{"compound": "monoclinic zirconia", "system": "defect pair of a Sr atom occupying a Zr lattice site and a F atom occupying an O lattice site, charge 0, spin 1/2, on the O site with 3 Zr at a mean 2.09 Å, about C1 symmetry, nucleus: Zr with 7 O at 2.04 to 2.31 Å, 3.94 Å from the atom with the most spin", "method": "PBEsol on HSE06 geometries", "remark": "this charge is never the stable one", "net spin on the atom (in its Voronoi cell) [electrons]": 0.008}
{"compound": "the reaction N2H4* → 2 NH2* on Ru(0001) precovered with 3.1 Me-amd per nm²", "system": "1.59 nm² cell, Me-amd: N,N'-dimethylacetamidinate", "method": "optB88-vdW//rev-vdW-DF2", "remark": "the same calculation in rev-vdW-DF2 missed its lab check on clean surfaces' barriers; any barrier to entering the layer is left out", "energy of the transition state relative to the gas-phase reactant [eV]": -0.22}
{"compound": "α-cristobalite SiO2(101) surface with 4.9 single silanol groups/nm²", "system": "reaction O-H* + ZnMe2 → O-ZnMe* + CH4 (first ligand exchange), 1.63 nm² supercell", "method": "r2SCAN+rVV10", "length of the new Zn-O bond in the product [Å]": 1.80}
{"compound": "Al substitution for Si at the Si-terminated NiSi2(111) ∥ N-terminated TiN(111) CSL interface", "system": "areal solute density 1/0.88 nm⁻², commensurate 7:12 surface cells, θ = 10.9°, ε(TiN) = -2.8%, -2.8%", "method": "DFT (r2SCAN)", "remark": "not checked against measurements; an idealized interface, with no sites tried inside the TiN", "segregation energy from a substitutional site in bulk NiSi2 (negative if bound) (most stable site) [eV]": 0.07}
{"compound": "Si (Fd-3m) with Se on 3.12% of the Si sites (1.5×10²¹ cm⁻³)", "system": "periodic array of neutral dopants, at the undoped r2SCAN lattice, no spin-orbit coupling", "method": "TASK on r2SCAN geometries", "remark": "not checked against measurements; its carriers are neither clearly free nor bound; the conduction band edge is ill-defined", "shift on doping of the lowest level into which the conduction band edge splits [eV]": -0.447, "spectral weight of the lowest level into which the conduction band edge splits [%]": 55, "shift on doping of the second-lowest level into which the conduction band edge splits [eV]": 0.212, "spectral weight of the second-lowest level into which the conduction band edge splits [%]": 40}
{"compound": "Sn on the Mo site at the (112)[1-10] symmetric tilt grain boundary in C11b MoSi2", "system": "area per solute atom of 0.82 nm²", "method": "DFT (r2SCAN)", "remark": "not checked against measurements", "segregation energy from a substitutional site in bulk MoSi2 (negative if bound) (most stable site) [eV]": -2.23}
{"compound": "amorphous In-Ga-Zn oxide (In:Ga:Zn = 4:1:1)", "system": "In atom (neighbours O at 2.11, 2.21, 2.22 and 2.23 Å; H at 1.80 Å; nearest metal In at 3.29 Å; 1.8 Å from the defect) at interstitial H (charge -1; as H on metal; nearest metals In at 1.8 Å, In at 3.1 Å, In at 3.4 Å, In at 3.5 Å and In at 3.5 Å)", "method": "DFT (r2SCAN)", "remark": "such values missed their lab check, which had only other elements; a learned potential made the glass; usually not the lowest form at this charge", "quadrupole coupling C_Q of ¹¹⁵In [MHz]": -168, "field-gradient asymmetry η": 0.13}
{"compound": "O vacancy in a-In2O3", "system": "sample #2, 180 atoms", "method": "hybrid DFT (HSE06)", "remark": "a learned potential made the glass; not checked against measurements; the RPA puts such levels lower in energy", "transition level below conduction band (+2/0, between each charge's most stable site) [eV]": -0.78}
{"compound": "IrSi", "space_group": "Pnma", "system": "MnP-type structure, axes b < a < c, in tension along [010], other stresses relaxed", "method": "RPBE", "remark": "not checked against measurements; in r2SCAN an instability sets in before the peak", "engineering tensile strain at the peak stress [%]": 25.8}
{"compound": "chlorine-doped Ga2O3 in the α (R-3c) phase (Cl on 4.17% of O sites, 2.6×10²¹ Cl atoms per cm³)", "system": "non-SOC calculation, ordered array of neutral impurities, host at its undoped r2SCAN lattice constants", "method": "DFT (r2SCAN)", "remark": "not checked against measurements", "Fermi level above the conduction band edge (undoped host with as many electrons in rigid bands) [eV]": 1.804, "density of states at the Fermi level (undoped host with as many electrons in rigid bands) [per eV per cm³]": 3e+21}
{"compound": "a-GaZnO (Ga:Zn = 1:1)", "system": "O atom (neighbours Ga at 1.84 Å (which has 4 O), Ga at 1.86 Å (5 O), Zn at 1.95 Å (3 O); 3.84 Å from the defect) at an O vacancy holding one H (charge 0; as H on metal; the missing O was bonded to 1 Ga and 2 Zn; nearest metals Ga at 1.7 Å, Zn at 2.0 Å, Zn at 2.1 Å, Ga at 2.9 Å and Zn at 3.3 Å)", "method": "LAK on r2SCAN geometries", "remark": "a learned potential made the glass; it may ionize in a larger cell; this form is never the stable one in HSE06", "net s spin on the atom (in its PAW sphere) [electrons]": 0.004, "net p spin on the atom (in its PAW sphere) [electrons]": 0.033}
{"compound": "wurtzite Al0.67Sc0.33N co-doped with Zn on 8.33% of cation sites and O on 8.33% of anion sites", "system": "no applied stress, one quasirandom Al28Sc16Zn4N44O4 supercell, single-domain homogeneous reversal by way of the h-BN-type structure", "method": "r2SCAN+rVV10", "spontaneous polarization (half the charge switched along c) [μC/cm²]": 100.8, "mean travel of the anions relative to the cations [Å]": 0.991, "effective charge of an anion over its travel [e]": -2.93}